AgSbCl₄ (space group C2/m) (+2% equibiaxial strain in (100)) was studied in PBE0, where its theoretical electronic band gap equals 3.49 eV.